Computed values

formula	space group	functional	remark	highest zone-center phonon [cm⁻¹]
KRbCu₂ZrTe₄	P2, no. 3	SevenNet-l3i5 (machine-learned potential)	without LO-TO splitting	214